Calculated properties

When OsTeSe (P213) (no spin) is calculated with HSE06, the volume is 19.6 Å³/atom.
When TiFeRhAl (F-43m) (temperature: 300, bands: hse06, carriers: electrons, doping: 19) is calculated with r²SCAN's bands fitted to HSE06's (with spin-orbit coupling), the band gap of the bands used, in HSE06 with spin-orbit coupling is 1.28 eV.
We ran PBEsol on yttrium tungstate (No. 2) (temperature: 300) and found that its lattice thermal conductivity along c at 300 K by the Boltzmann equation in PBEsol is 1.29 W/(m K).
When vanadium aluminium carbide MAX phase (No. 194) (spin-orbit: if heavy) is calculated with phonons alone in r²SCAN, at 300 K, the phonon-limited resistivity at 300 K in r2SCAN, with any correction for spin-orbit coupling is 18.59 μΩ cm and the mean free path of electrons at 300 K in r2SCAN, with any correction for spin-orbit coupling is 7.0 nm.
When AgKTe₂Zn (No. 62) (temperature: 300) is calculated with Boltzmann equation in r²SCAN+rVV10, the mean lattice thermal conductivity at 300 K by the Boltzmann equation in r2SCAN is 0.62 W/(m K), the lattice thermal conductivity in its worst direction at 300 K by the Boltzmann equation in r2SCAN is 0.50 W/(m K), the ratio of the best direction's lattice thermal conductivity to the worst's at 300 K by the Boltzmann equation in r2SCAN is 1.50, the mean width of the phonons, as a share of their frequency, in r2SCAN with dispersion forces at 300 K is 6.3 % and the share of the lattice thermal conductivity that is tunnelling between modes in r2SCAN with dispersion forces at 300 K is 22 %.
When LaO₃Sr₂ (No. 139) (wavelength: 633, thickness: 10) is calculated with PBEsol, for the best-conducting or the mean polarisation, the energy of the lowest plasmon for the best-conducting or the mean polarisation is 1.91 eV and the photon energy at which transitions between bands give an ε2 of 1 for the best-conducting or the mean polarisation is 2.28 eV.
When CsBaHfNbO6 (F-43m) is calculated with r²SCAN, the bulk modulus is 165 GPa.
We ran r²SCAN on D8m pentatungsten trisilicide and found that its shear modulus is 137 GPa and its Young's modulus is 354 GPa.
When AlSe₄Zn₃ (No. 215) is calculated with r²SCAN, the volume is 23.9 Å³/atom.
When half-Heusler FeTeZr is calculated with PBEsol, the volume is 18.1 Å³/atom.
We ran Boltzmann equation in PET-MAD, on a structure that the potential relaxed and DFT didn't on Ga₄Ge₄Ru₄Si (No. 64) (temperature: 300) and found that its mean lattice thermal conductivity at 300 K by the Boltzmann equation in a learned potential is 3.98 W/(m K), its lattice thermal conductivity in its best direction at 300 K by the Boltzmann equation in a learned potential is 4.34 W/(m K), its lattice thermal conductivity in its worst direction at 300 K by the Boltzmann equation in a learned potential is 3.59 W/(m K), its ratio of the best direction's lattice thermal conductivity to the worst's at 300 K by the Boltzmann equation in a learned potential is 1.21, its mean lattice thermal conductivity with one isotope of each element at 300 K by the Boltzmann equation in a learned potential is 4.03 W/(m K) and its mean width of the phonons, as a share of their frequency, at 300 K by the Boltzmann equation in a learned potential is 1.47 %.
We ran HSE06 on HgSi3C3 (Pm-3n) and found that its calculated band gap is 1.10 eV.
When Ge₄O₃S₅ (No. 3) is calculated with HSE06, the calculated least direct gap is 3.65 eV.
When Rb2MgSnTe4 (I-42m) is calculated with r²SCAN+rVV10, the energy of formation is -0.93 eV/atom.
When Ca₃MoN₃ (No. 176) is calculated with r²SCAN, the net moment is 0.13 μB/atom.
We ran r²SCAN+rVV10 on AsHgNaS₄(211) surface (No. 82) (remark: perhaps lowered by a distortion) and found that its surface energy is 0.37 J/m2.
We ran r²SCAN on Mg₃Sb₂Se₆(131̄) surface (No. 12) and found that its surface energy is 0.25 J/m2.
We ran r²SCAN on Hf₄N₅(100) surface (No. 87) and found that its work function is 2.19 eV.
We ran r²SCAN on La4Al3 (I4/mmm) and found that its volume is 29.4 Å³/atom.
When NbSiB (Cmcm) is calculated with PBEsol, the density is 6.30 g/cm³, the energy above competing phases is 38 meV/atom and the states at Fermi level is 0.14 per eV per atom.
When CuGeLi₂ (No. 216) is calculated with r²SCAN, the spin polarisation of the current, negative for the minority spin is 0.00 %, the lowest plasma frequency of any direction is 7.00 eV, the highest plasma frequency of any direction is 7.00 eV, the resistivity times mean free path is 9.9 10⁻¹⁶ Ω m², the resistivity times mean free path, along the best axis is 9.9 10⁻¹⁶ Ω m² and the resistivity times mean free path, along the worst axis is 9.9 10⁻¹⁶ Ω m².
When HgSe₃Zn₂ (No. 119) is calculated with r²SCAN+rVV10, the shear modulus is 22 GPa and the Young's modulus is 58 GPa.
When Mg₃NiO₄ (No. 166) is calculated with r²SCAN+U, the shear modulus is 128 GPa and the Young's modulus is 310 GPa.
When Zr4Mo3Re3Tc2 (Amm2) is calculated with r²SCAN, the density is 11.03 g/cm³, the energy above competing phases is 28 meV/atom, the cohesive energy is 6.47 eV/atom and the states at Fermi level is 0.95 per eV per atom.
When Co₂Ge₄Os(123) surface (No. 88) (spin-paired calculation) is calculated with r²SCAN, the surface energy is 1.66 J/m2.
When ordered In₀.₅Ga₀.₃₇₅Al₀.₁₂₅(310) surface (No. 139) is calculated with r²SCAN+rVV10, the surface energy is 0.50 J/m2.
When Ni₆Sb₅Sm₃ (No. 174) is calculated with r²SCAN, the bulk modulus is 102 GPa.
When monoclinic CaO₆Sr₂W(111̄) surface is calculated with r²SCAN, the surface energy is 1.13 J/m2.
When BeKP (No. 62) is calculated with r²SCAN+rVV10, the shear modulus is 17 GPa and the Young's modulus is 43 GPa.
When ClFO₂Sb₂ (No. 7) is calculated with r²SCAN+rVV10, the volume is 18.5 Å³/atom.
When OsTa₃ (No. 223) is calculated with r²SCAN, the bulk modulus is 263 GPa.
When Ga₂H₂Mg₂O₆Se₂W (No. 156) is calculated with r²SCAN+rVV10, the energy of formation is -1.82 eV/atom.